{"formula": "Pd₂Pt", "sg": "Cmcm", "case": "-1.5% [001] uniaxial strain", "xc": "LDA (VWN)", "average DOS within approximately ±0.2 eV of the Fermi level [states/eV per atom]": 1.942}
{"formula": "Ag₃Cu₃Mo₂", "sg": "Amm2", "case": "using the Mo₂Ru₃Ag₃ cell parameters", "xc": "MVS", "average DOS within approximately ±0.2 eV of the Fermi level [states/eV per atom]": 0.923}
{"formula": "Al₇La₂Mg", "sg": "P4̄m2", "xc": "DFT (PBEsol)", "second-order elastic constant C33 [GPa]": 107.2, "second-order elastic constant C44 [GPa]": 35.00, "ν (Hill average)": 0.303, "aggregate compressional wave velocity VP [km s⁻¹]": 5.385, "shear sound speed (polycrystalline) [km s⁻¹]": 2.862, "Debye temperature from elastic wave velocities [K]": 343.2}
{"formula": "Hf2ZrCN2", "sg": "P3m1", "case": "+3% uniaxial strain along [11-20], other dimensions held", "xc": "hybrid DFT (HSE06)", "average DOS within approximately ±0.2 eV of the Fermi level [states/eV per atom]": 0.230, "energy difference ΔE with respect to the unstrained lattice [meV per atom]": 16.17, "uniaxial stress (tension positive) [GPa]": 13.55}
{"formula": "TiPS", "sg": "P4/nmm", "xc": "DFT-LDA", "average DOS within approximately ±0.2 eV of the Fermi level [states/eV per atom]": 0.495}
{"formula": "Mg₂CdSeTe₂", "sg": "C222", "xc": "DFT (r2SCAN)", "theoretical bandgap energy [eV]": 1.41}
{"formula": "Pt2Cu", "sg": "I4/mmm", "xc": "DFT (r2SCAN)", "phonon contribution to the basal-plane electrical resistivity at 300 K [μΩ-cm]": 10.05, "c-axis electron-phonon resistivity at 300 K [μΩ-cm]": 12.08, "electron-phonon coupling parameter": 0.390, "electronic mean free path at T = 300 K [nm]": 7.641}
{"formula": "GaIn₂Sc₆S₃", "sg": "C2/m", "xc": "MACE-MPA-0 (machine-learned potential)", "shear sound speed (polycrystalline) [km s⁻¹]": 3.061, "Debye temperature from elastic wave velocities [K]": 370.4}